## PdPtS4 (P2/m)
HSE06+D3(BJ) results
remark: doubtful: it includes the strain energy of another functional's geometry
E_mix (ref. PdS2 and PtS2, both P-3m1): 3.895 meV/atom

## trigonal PdPt3S8 (P-3m1, #164)
SCAN+rVV10 results
E_mix (ref. PdS2 and PtS2, both P-3m1): 0.796 meV/atom